Simulation summary

formula  space group  system  method  remark  result
the reaction Cu(acac)2* + H* → Cu(acac)* + Hacac* on Al/Cu-terminated θ-CuAl2(101)  -  Hacac: acetylacetone (enol), acac: acetylacetonate  harmonic transition-state theory on optB88-vdW//rev-vdW-DF2  the same calculation in rev-vdW-DF2 missed its lab check on barriers; the path may rise further; the barrier may be far too high, as the path may not begin at the reactant's lowest pose; only an estimate, as no saddle converged  lg(k_f/s⁻¹) at 200 °C, site-normalised, unit coverages -1.8; lg(k_f/s⁻¹) at 300 °C, site-normalised, unit coverages 0.8; lg(k_f/s⁻¹) at 400 °C, site-normalised, unit coverages 2.6; log₁₀(k_−1/s⁻¹), reverse step, per site with θ = 1 for each reacting adsorbate, T = 300 °C 7.7
gas-phase ligand exchange Ru(CH2CHCH2)2(cod) + SiH2Cl2 → Ru(CH2CHCH2)(cod)Cl + SiH2ClCH2CHCH2  -  cod: 1,5-cyclooctadiene  transition-state theory with Eckart tunneling on PBE0-D3(BJ)//ωB97X-D3(BJ)  not checked against measurements; part of the path wasn't followed, so the barrier may be higher  common logarithm of the high-pressure limiting rate coefficient in cm³ molecule⁻¹ s⁻¹ at 100 °C -33.3; common logarithm of the high-pressure limiting rate coefficient in cm³ molecule⁻¹ s⁻¹ at 200 °C -29.4; common logarithm of the high-pressure limiting rate coefficient in cm³ molecule⁻¹ s⁻¹ at 300 °C -26.9; common logarithm of the high-pressure limiting rate coefficient in cm³ molecule⁻¹ s⁻¹ at 400 °C -25.1
a-Al2O3/a-InGaZnO4 stack  -  O atom (bonded to 1 H at 1.00 Å, 1 Ga at 1.90 Å and 1 Zn at 1.95 Å; bonded to the added H; 1.5 Å into the amorphous InGaZnO4 from the interface) at an O vacancy with added 2 H (charge +2; 1.7 Å into the amorphous InGaZnO4 from the interface) in a stack  HSE06 ΔSCF  atoms' shifts narrowly missed their lab check; one small model of the interface  O 1s binding energy shift relative to the average inside the defect-free amorphous InGaZnO4 2.07 eV
Bi3SbTe6  R-3m, No. 166  tin dopant on a tellurium site (Sn_Te), ordered-alloy host, Wyckoff position 6c, coordinated by 3 Bi atoms (mean bond length 3.07 Å), growth limit most favourable to the defect, Δμ(Sn) = -0.35 eV, Δμ(Te) = -0.22 eV vs. the elemental phases  r²SCAN+rVV10 with HSE06 band edges  not checked against measurements  defect formation energy of the +4 charge state for E_F at the valence band edge 0.89 eV; defect formation energy of the +3 charge state for E_F at the valence band edge 1.19 eV; defect formation energy of the +2 charge state for E_F at the valence band edge 1.33 eV; defect formation energy of the +1 charge state for E_F at the valence band edge 1.76 eV; defect formation energy of the 0 charge state for E_F at the valence band edge 1.67 eV; defect formation energy of the -1 charge state for E_F at the valence band edge 2.11 eV
fluorine diffusion along the CSL heterointerface of Ir(111) and O-terminated low-quartz SiO2(0001)  -  periodic interface cell with 13:4 surface cells, 13.9° between the lattices, SiO2 strain -0.4% × -0.4%  r²SCAN  this method missed its lab check; an idealized interface; metastable, as the host can rebuild around the defect; some host atoms leave their sites in the lowest form; the defect probably lies lower away from the interface  Q along [-101] (formation + migration) 1.29 eV; Q along [1-21] (formation + migration) 1.29 eV; minimum activation energy over directions, referenced to bulk diffusion -1.65 eV; activation enthalpy of s·δ·D_gb relative to volume diffusion, lowest-energy direction -5.65 eV
alpha-Al2O3  -  gold at an interstitial site (Au_i), charge 0, spin 1/2, about C1 symmetry, nucleus: Al with 5 O at 1.77 to 1.99 Å, 2.41 Å from the atom with the most spin  PBEsol on HSE06 geometries  this charge is never the stable one; the sign means little, as η is near 1  ²⁷Al quadrupolar coupling constant 5.67 MHz
a 5-layer stack of MoSe2 in AbA BcB CaC AbA CaC stacking  -  sites lettered from the bottom, anions in capitals  LDA  not checked against measurements  energy of the valence band top measured from the vacuum level above -5.157 eV; conduction band edge with respect to the vacuum level above the slab -4.381 eV
tantalum(V) dimethylamide adsorbed on the bare (110) surface of Ta  -  coverage 0.81 × 10¹⁴ cm⁻², molecular state  r²SCAN+rVV10  partly dissociated, with a bond stretched by over 18%; at best metastable, as a reacted form is lower in r2SCAN+rVV10  Q_Bader(adsorbate), net -1.11 e; ΔΦ_ads -2.09 eV
one niobium atom adsorbed on a 1T-phase SnS2 monolayer  -  -  PBEsol  the same calculation in r2SCAN+rVV10 missed its lab check on barriers  adatom migration barrier for hopping in the most favorable direction 1.045 eV
a-Ga-Zn-O (cation ratio Ga:Zn = 1:2)  -  O atom (bonded to 4 Zn; 3.20 Å from the defect) at interstitial H (charge -1; as H on metal; nearest metals Zn at 1.6 Å, Zn at 1.7 Å, Ga at 2.7 Å, Zn at 3.0 Å and Ga at 3.5 Å)  r²SCAN  such values missed their lab check; a learned potential made the glass; usually not the lowest form at this charge; includes a lasting rearrangement of the glass  ¹⁷O quadrupolar coupling constant C_Q -1.12 MHz; asymmetry η_Q of the quadrupole coupling tensor 0.63
amorphous oxide with a metal composition of In:Ga:Zn = 1:3:2  -  O atom (bonded to 1 In, 1 Ga and 2 Zn; 3.49 Å from the defect) at interstitial H (charge -1; as H on metal; nearest metals Zn at 1.8 Å, In at 2.0 Å, Zn at 2.0 Å, Ga at 3.1 Å and Zn at 3.6 Å)  LAK on r²SCAN geometries  such values missed their lab check; a learned potential made the glass; usually not the lowest form at this charge; includes a lasting rearrangement of the glass  ¹⁷O quadrupolar coupling constant C_Q 3.15 MHz
2H-WSe2 (P63/mmc) with Cl on 2.08% of the Se sites (6.7×10²⁰ cm⁻³)  -  bulk layered crystal, periodic array of neutral dopants, at the undoped r2SCAN+rVV10 lattice, no spin-orbit coupling  LAK on r²SCAN+rVV10 geometries  the same calculation in HSE06 missed its lab check  theoretical electron-induced band gap change in the pristine host (jellium model, equal carrier density) 0.001 eV
monoclinic ZrO2  P21/c, No. 14  tantalum-oxygen pair (Ta_Zr–O_i), charge 0, spin 1/2, about C1 symmetry, nucleus: Zr with 8 O at 2.05 to 2.39 Å, 2.19 Å from the atom with the most spin  HSE06  this charge is never the stable one  quadrupole interaction constant eQV_zz/h for zirconium-91 21.5 MHz; asymmetry of the EFG tensor 0.61; net spin within the atom's Voronoi cell -0.015 electrons; l = 0 projected spin population in the atom's PAW sphere -0.003 electrons; l = 1 component of the spin population in the atom's PAW sphere -0.001 electrons; d contribution to the site's PAW-sphere spin magnetisation -0.011 electrons
pristine (010) facet of Pnma NiSi (smallest lattice constant b)  -  surface Ni atom (bonded to 4 Si, and to C and Co of the adsorbate; 0.1 Å above the adsorbate-free surface's top heavy atom) beside intact adsorbed CoCp(CO)2, areal coverage of 0.89 per square nanometer  PBEsol ΔSCF on r²SCAN+rVV10 geometries  its lab check passed, but had no case like this; the thin slab distorts; the surface is metastable, as it has a lower form; partly dissociated, with a bond stretched by over 18%  Ni 2p3/2 BE shift from the substrate signal -0.64 eV
monoclinic HfO2  P21/c, No. 14  strontium-tungsten pair (Sr_Hf–W_Hf), global-minimum configuration found for each charge state  HSE06  not checked against measurements  P_min (q = 0), lowest principal value of the elastic dipole tensor P_ij (P > 0 for expansion) 5.8 eV; second-largest principal component of the elastic dipole tensor for charge state 0 (positive if the defect expands the lattice) 12.1 eV; P_1 in the 0 charge state (elastic dipole principal values ordered P_1 ≥ P_2 ≥ P_3, positive for dilatation of the crystal) 15.2 eV
a-In-Ga-O (cation ratio In:Ga = 1:2)  -  O atom (bonded to 3 Ga; 3.36 Å from the defect) at an O vacancy holding one H (charge +1; as H on metal; the missing O was bonded to 3 In and 1 Ga; nearest metals Ga at 1.9 Å, In at 2.1 Å, In at 2.3 Å, In at 2.7 Å and In at 3.6 Å)  r²SCAN  not checked against measurements; a learned potential made the glass; without the cell's charged background, about 0.2 eV higher per unit of positive charge; with the core hole its sign may differ  O 1s binding energy shift in the initial-state approximation, relative to the O mean in the pristine film 0.92 eV; initial-state oxygen 1s core-electron binding energy minus that of the same atom without the defect 0.11 eV
a 2-atom Zn cluster on α-cristobalite SiO2(101) with 4.9 F per nm²  -  lowest form found, unreacted with the surface  r²SCAN+rVV10  this method missed its lab check  cluster binding energy per atom vs. separated adatoms on the surface (positive = bound) 0.04 eV; energy required to detach a single atom from the cluster onto the bare surface as an isolated adatom 0.07 eV; formation energy per atom with respect to bulk metal 1.51 eV; mean adsorption energy per atom relative to free atoms (positive = exothermic) 0.18 eV
β-Si3N4(0001) with 6.0 NH2/nm² and 6.0 NH/nm²  -  band of the rock of NH2 bonded to Si (mixed with the antisymmetric Si-N stretch of NH bonded to two Si; 3 modes per cell) at the reacting site before the step N-H* + Hf(OMe)4 → N-Hf(OMe)3* + MeOH, cell area 1.5 nm²  r²SCAN+rVV10  not checked against measurements; less sure, as it couples to atoms that were held  I_IR per cell (E ⊥ surface) 7.5 km/mol
the reaction Ru(EtCp)2* → Ru(cyclo[C(CH2CH3)CCHCHCH])(EtCp)* + H* on Ru(10-15)  -  -  rev-vdW-DF2  this method missed its lab check; an adsorbate's ring lies on the surface, and has nearly left its metal; the barrier may be too low, as DFT didn't follow the whole path  forward activation barrier from the adsorbed reactant 0.56 eV
aqueous [Pd(C2H3N3)2(H2O)2]²⁺ ion  -  square planar, singlet, ligand bound by 2 ring N, protonated at ring N ×2; ligand, in any protonation state: 1,2,4-triazole  ωB97M-V/SMD//B3LYP-D4 with no outer waters  -  lowest Wiberg bond order from Pd to the ligand's ring N 0.44; highest Wiberg bond order from Pd to the ligand's ring N 0.46; min. Pd–O(aqua) Wiberg bond order (WBO) 0.26; maximum Pd–OH₂ Wiberg bond index 0.28
the reaction Rh(MeCp)(chd)* → Rh(MeCp)* + chd* on Rh(111) precovered with 1.3 (MeCp) per nm²  -  1.57 nm² cell, chd: 1,3-cyclohexadiene  rev-vdW-DF2  the barrier may be too high, as the path starts above the reactants' lowest state; the saddle is mainly another motion than the bond's breaking  transition-state Rh–C bond length for the bond being broken 2.11 Å; magnitude of the TS imaginary frequency with the slab atoms held fixed 80 1/cm; net charge on the adsorbate at the saddle point (Bader partitioning) -0.14 e; ZPE correction to E_a,fwd -0.11 eV
hydrogen interstitial defect in a-Ga-Zn-O, Ga/Zn = 1/1  -  mean across samples  DD-PBE0 + transition-state theory with r²SCAN prefactors  a learned potential made the glass; the activation energy is too high, to judge by measurements  log10 of the effective defect diffusivity in cm²/s at 100 °C, Fermi level at the conduction band minimum, including trapping at charge -1 -27.1; log10 of the effective defect diffusivity in cm²/s at 200 °C, Fermi level at the conduction band minimum, including trapping at charge -1 -21.6
reaction TiCpCl2* → TiCpCl* + Cl* on Si-terminated TiSi(210) (axes b < c < a)  -  -  r²SCAN+rVV10//rev-vdW-DF2  the same calculation in rev-vdW-DF2 missed its lab check  forward activation barrier from the adsorbed reactant 0.43 eV
reaction Ni(CH2CHCH2)(Cp)* → Ni(CH2CHCH)(Cp)* + H* on Si-terminated NiSi2(111) precovered with 15.6 Ni per nm²  -  surface cell area 1.15 nm²  RPBE//rev-vdW-DF2  -  forward activation barrier from the adsorbed reactant 1.15 eV; transition-state energy referenced to the vapour-phase reactant 0.81 eV